monoclinic gallia, arsenic on the oxygen site, on the 4i site with 3 Ga neighbours at a mean 1.87 Å; DD-RSH-CAM (remark: an unsure finite-size correction; the host's gap may be too wide; this method missed its lab check); ε(+5/+1) − Ev: 3.31 eV; Ec − ε(+5/+1): 2.43 eV
tetragonal P4mm KNbO₃(001) slab between two Co-terminated CoAl(001) contacts held at the same potential, 17 cation planes thick, ending in NbO2, CsCl-type CoAl strained to fit the film, abrupt single-domain model, at the interface that the polarization points toward; r2SCAN+rVV10 (remark: not checked against measurements); d(outermost film cations–first electrode plane): 1.79 Å; rumpling of the electrode's first atomic plane: 0.00 Å; σ_Bader (electrode half next to the interface): 0.75 e/nm²; average Bader charge of the film's outermost O atoms: -1.18 e; Δz_max of the film's O beyond its outermost cations: -0.11 Å
α-quartz SiO2 in P3221, B on Si's site next to Ge on Si's site, charge +1, spin 1, about C1 symmetry, nucleus: B with 4 O at 1.41 to 1.46 Å, part of the defect, 1.46 Å from the atom with the most spin; DD-PBE0 on HSE06 geometries (remark: HSE06, which gave the structure, may spread the hole too far); ¹¹B Fermi contact term A_iso: -22.4 MHz; ¹¹B anisotropic hyperfine constant b (A∥ = a + 2b): 1.24 MHz; ¹¹B quadrupolar coupling constant CQ: -0.87 MHz; N↑ − N↓ in the atom's Voronoi cell: -0.044 electrons
gas-phase dissociative ionization e⁻ + Si(NMe2)2(OiPr) → Si(NMe2)(OiPr)⁺ + NMe2 + 2 e⁻; r2SCAN-D4//ωB97X-D3(BJ) (remark: not checked against measurements); 0 K thermochemical threshold energy: 9.50 eV
one N2 molecule on free-standing monolayer h-BN with a ten-atom hole (two fused rings) whose 8 rim atoms each carry one H, the relaxed defect's two sides differ, and one is called the upper, in its physisorption well on the upper side; r2SCAN+rVV10; height of its centre of mass above the sheet's mid-plane: 2.29 Å; centre-of-mass distance from the centre of the defect measured parallel to the sheet: 0.56 Å; acute angle between the molecule's axis and the sheet's normal: 13 degrees; Bader charge of the molecule: -0.01 e; shortest contact distance d_min from N in the molecule to H in the sheet: 2.70 Å; shortest distance from the molecule's N to the sheet's N: 3.31 Å
AlCu in C2/m, anti-site disordering, long-range order parameter 0.50, where 1 is ordered and 0 random; r2SCAN on PBEsol geometries (remark: not fully relaxed); rough proportion of the projected density of states (PDOS) at the Fermi energy due to aluminum: 27 %; rough proportion of the projected density of states (PDOS) at the Fermi energy due to copper: 73 %
bare copper(111), trichloro(propyl)silane adsorbed, 0.88 nm² cell; r2SCAN+rVV10; change in the surface-normal dipole moment per cell on adsorption, positive if its positive end is on the vacuum side: 0.22 e Å; ΔWF upon adsorption: -0.44 eV; ΔE_ZPE of adsorption: -0.02 eV; entropy of adsorption in the harmonic approximation at 250 °C and 1 bar: -174 J/(mol K)
elemental silicon (Si), vanadium substitutional, charge -1, spin 1, about Td symmetry, nucleus: V with 4 Si at 2.44 to 2.45 Å, part of the defect and with the most spin; HSE06 (remark: not checked against measurements); ⁵¹V quadrupolar coupling constant: 0.00 MHz